| Formula | Symmetry | Functional | Remark | Maximum zone-center phonon frequency (no LO-TO splitting) [cm⁻¹] |
|---|---|---|---|---|
| MgV$_4$O$_8$ | C2, #5 | r2SCAN+U | without LO-TO splitting | 696 |
| RbDy$_2$CuSe$_4$ | Cmcm, #63 | r2SCAN+rVV10 | without LO-TO splitting | 212 |